Simulation summary

Calculations on InAlO2 (Pna21) with SevenNet-0 (machine-learned potential) (remark: without LO-TO splitting) yield a highest-frequency Γ mode without LO–TO splitting of 855 cm-1. Calculations on BaB2GeO6 (R-3) (-1.5% uniaxial strain along [0001]) with PBEsol (remark: without LO-TO splitting) yield a highest-frequency Γ mode without LO–TO splitting of 1223 cm-1. With HSE06+D3(BJ), we obtain for BiSbAlS4Br (No. 8) (remark: without LO-TO splitting) a highest-frequency Γ mode without LO–TO splitting of 378 cm-1. Calculations on BaTa2O6 (P-31m) with PBEsol (remark: without LO-TO splitting) yield a highest-frequency Γ mode without LO–TO splitting of 759 cm-1.